R-stacked bilayer WS2 sliding from the AbA BcB to the AbA CaC configuration, compressed along the stacking direction at 2 GPa, stacking written bottom first, anions in caps by rev-vdW-DF2 (remark: not checked against measurements; sensitive to the choice of valence shells) => energy per unit length of a shear soliton (FK model) 1.312 eV/nm, Frenkel-Kontorova tensile soliton energy 2.084 eV/nm, tensile domain wall width (Frenkel-Kontorova model) 5.03 nm
low-density a-InGaZnO4 model with ρ = 5.53 g·cm⁻³, O atom (bonded to 2 Ga and 3 Zn at 1.86 to 2.35 Å), defect-free, melt-quenched sample 3 by r2SCAN with semicore states (remark: such values missed their lab check; a learned potential made the glass) => ¹⁷O QCC (C_Q) 1.05 MHz
gas-phase reaction MoHCl4 → MoCl3 + HCl by r2SCAN-D4//PBE0-D3(BJ) (remark: not checked against measurements) => molar enthalpy of reaction, Δ_rH_m, at 298 K 66.5 kJ/mol
dissociative ionization of gaseous Sb(CF3)Cl2 into Sb(CF3)Cl + Cl⁺ + 2 e⁻ by electron impact by B2GP-PLYP-D3(BJ)//ωB97X-D3(BJ) (remark: not checked against measurements) => 0 K thermochemical threshold energy 16.19 eV
the reaction CH2CHCC* → CHCHCC* + H* on Mo(321) by RPBE//rev-vdW-DF2 (remark: not checked against measurements) => reaction energy for separately adsorbed reactants and products -0.35 eV
unsupported 6-cation-layer (100) slab cleaved from ferroelectric o-ZrO2 (Pca21), polar axis [001], HCl-covered surfaces (1 HCl/26 Å² each) by r2SCAN+rVV10 (remark: not checked against measurements) => surface energy per unit area (mean of both faces, relative to the crystal and free HCl at 0 K) 0.7 J m⁻², energy above the monoclinic bulk (space group P21/c), with HCl referenced to the free molecule at 0 K 219.6 meV per cation, energy of the parent bulk crystal relative to the bulk monoclinic (P21/c) phase 34.8 meV per cation, ΔE_ads per HCl vs. the bare slab (exothermic if negative) -1.728 eV
SiH2SiH2 on Si-terminated tetragonal WSi2(112) by rev-vdW-DF2 (remark: some starts fell apart, so it may be short-lived) => d_min(Si_ads-Si_surf) 2.38 Å, Si–H bond length in the adsorbate 1.50 Å, intramolecular Si–Si bond length of the adsorbed species 2.41 Å
lone tungsten adatom on suspended monolayer 1H-MoTe2 with one oxygen dopant replacing an Te atom of the upper face, at the saddle point for penetration through the sheet by r2SCAN+rVV10 (remark: the top is a crossing of two electronic states) => out-of-plane position relative to the sheet center plane -3.03 Å, atoms-in-molecules (AIM) charge on W 0.45 e, Hirshfeld moment on W 3.21 μ_B, net spin magnetization 4 μ_B, nearest-neighbor W–Te distance 2.54 Å, sheet deformation energy 1.24 eV
N on O's site in a stack of orthorhombic Hf0.5Zr0.5O2 between TiN(111) electrodes with 5.6 more O per nm², 4.0 Å from the electrode's outer plane at interface 1, in the orthorhombic Hf0.5Zr0.5O2, at a site bonded to 2 Hf + 1 Zr, 6.3×10¹³ per cm² by LAK (remark: one site in one model; the oxide holds a little charge at the Fermi level; only its sign was checked against measurements) => change in electron barrier height, ΔΦB,n (positive = higher EWF) 0.20 eV
gas-phase dissociation BCl2(NHtBu)⁻ → BCl(NHtBu) + Cl⁻ by ωB97M-V//ωB97X-D3(BJ) (remark: not checked against measurements; the ion is at best metastable; a dipole-bound anion wouldn't show in this basis) => D(0 K) 0.94 eV
gas-phase oxidative addition Rh(MeCp) + H2O → RhH(MeCp)(OH) by transition-state theory with Eckart tunneling on r2SCAN-D4//ωB97X-D3(BJ) (remark: the same calculation in ωB97M-V missed its lab check on rates; needs a change of spin, so may be far slower; may be far slower at low pressure) => log10 of the high-pressure-limit rate constant (cm³ molecule⁻¹ s⁻¹) for the singlet pathway at 100 °C -11.6, log10 of the high-pressure-limit rate constant (cm³ molecule⁻¹ s⁻¹) for the singlet pathway at 200 °C -12.0, log10 of the high-pressure-limit rate constant (cm³ molecule⁻¹ s⁻¹) for the singlet pathway at 300 °C -12.3, log10 of the high-pressure-limit rate constant (cm³ molecule⁻¹ s⁻¹) for the singlet pathway at 400 °C -12.4
amorphous indium gallium zinc oxide with an atomic ratio of In:Ga:Zn = 1:1:2, In atom (bonded to 6 O at 2.13 to 2.40 Å), defect-free, melt-quenched sample 2 by r2SCAN with semicore states (remark: such values missed their lab check, which had only other elements; a learned potential made the glass; the sign means little, as η is near 1) => ¹¹⁵In quadrupolar coupling constant C_Q 204 MHz